{"formula": "cadmium chromium oxide (CdCrO3)", "sg": "Pnma, #62", "xc": "r²SCAN+U", "heat of formation [eV atom⁻¹]": -1.71}
{"formula": "lithium gallium hydride (LiGaH4)", "sg": "I41/amd, #141", "xc": "HSE", "computed smallest direct band-gap energy Eg,dir [eV]": 5.55}